Simulation summary

With DFT (r2SCAN), we obtain for Ba<sub>4</sub>Ir<sub>3</sub>NbO<sub>12</sub> (R-3m) a m<sub>e</sub>* (DOS) of 0.84 m₀, a CB effective density of states at 300 K of 1.9e+19 cm^-3, an energy separation to the next conduction band of 1.91 eV, a hole effective mass m<sub>p</sub>* of 2.3 m₀, a density-of-states mass m<sub>d</sub>* for holes of 4.7 m₀ and an effective DOS N<sub>v</sub> (T = 300 K) of 2.6e+20 cm^-3.
Calculations on Ti12SnSb3 (Pmmm) with DFT (r2SCAN) yield a DOS at the Fermi level (SOC included) of 0.85 per eV per atom.
With DFT (r2SCAN), we obtain for Rb<sub>2</sub>(AsF<sub>6</sub>)Br (C2/m) an energy above the ground-state hull of 24 meV per atom, an E<sub>coh</sub> of 3.59 eV atom⁻¹ and a density ρ of 3.51 g/cm^3.
With DFT (r2SCAN), we obtain for Dy<sub>2</sub>Te<sub>4</sub>O<sub>11</sub> (C2/c) a 5d orbital population per Dy atom (occupied states) of 1.2, a centre of gravity of the occupied Dy 5d states with respect to the top of the valence band of -3.36 eV, a 5s orbital population per Te atom (occupied states) of 1.3, a centre of gravity of the occupied Te 5s states with respect to the top of the valence band of -8.08 eV, a 5p orbital population per Te atom (occupied states) of 1.9 and a centre of gravity of the occupied Te 5p states with respect to the top of the valence band of -4.30 eV.
Calculations on CdS<sub>2</sub>O<sub>7</sub> (P2<sub>1</sub>/c) with DFT (r2SCAN) yield a conduction-band effective mass of 0.67 m₀.
Calculations on CdC<sub>2</sub>O<sub>2</sub>N<sub>2</sub>H<sub>6</sub>I<sub>2</sub> (P-1) with r2SCAN+rVV10 yield a shortest N–H distance of 1.01 angstrom, a shortest C–H distance of 1.10 angstrom, a shortest C–O distance of 1.25 angstrom, a shortest Cd–O distance of 2.35 angstrom and a shortest H–I distance of 2.91 angstrom.
Calculations on PdAgZn<sub>2</sub> (Fm-3m) with DFT (r2SCAN) yield a Pd 4d partial density of states at the Fermi level per eV per Pd atom of 0.19, an Ag 4d partial density of states at the Fermi level per eV per Ag atom of 0.045 and a Zn 3d partial density of states at the Fermi level per eV per Zn atom of 0.006.
Calculations on BaCu3S3 (R-3) with DFT (r2SCAN) yield a hyperbolic window width of 0.46 eV and an average interband ε₂ between 800 and 2500 nm of 3.9.
Calculations on La<sub>2</sub>Co<sub>2</sub>Cl (P-6m2) with DFT (r2SCAN) yield a wavelength of the reflectance dip of 700 nm and a dip reflectance of 35 %.
With DFT (r2SCAN), we obtain for SrAg(CO<sub>3</sub>)<sub>2</sub> (C2/c) a density ρ of 3.86 g/cm^3.
Calculations on Ag<sub>4</sub>GaAl<sub>2</sub> (P3m1) with DFT (r2SCAN) yield a real dielectric function ε<sub>1</sub>(633 nm) of -19 and an absorptive part ε<sub>2</sub> of the complex permittivity for 633 nm light of 26.
Calculations on YPdAuSn (F-43m) with DFT (r2SCAN) yield an absorption cross section per unit volume of a small sphere in water from 400 to 700 nm of 27 μm²/μm³ and an absorption cross section per unit volume of a small sphere in water from 700 to 1350 nm of 3.7 μm²/μm³.
With r2SCAN+rVV10, we obtain for TlYGeS<sub>4</sub> (P2<sub>1</sub>/m) a m<sub>e</sub>* (DOS) of 1.6 m₀, a CB effective density of states at 300 K of 5.2e+19 cm^-3, an energy separation to the next conduction band of 0.35 eV, a hole effective mass m<sub>p</sub>* of 1.2 m₀, a density-of-states mass m<sub>d</sub>* for holes of 1.7 m₀ and an effective DOS N<sub>v</sub> (T = 300 K) of 5.8e+19 cm^-3.
With DFT (r2SCAN), we obtain for Hf<sub>3</sub>Fe<sub>2</sub>Co (P4/mmm) a shortest Hf–Fe distance of 2.71 angstrom and a shortest Hf–Co distance of 2.74 angstrom.
With r2SCAN+rVV10, we obtain for VTe4Br (C2/c) an enthalpy of formation of -0.32 eV atom⁻¹.
With r2SCAN+rVV10, we obtain for Tb<sub>4</sub>OsCl<sub>4</sub> (C2/c) (remark: 4f levels left out) an energy above the ground-state hull of 0.0 meV per atom, a density ρ of 6.86 g/cm^3 and a formation energy with SOC of -1.816 eV atom⁻¹.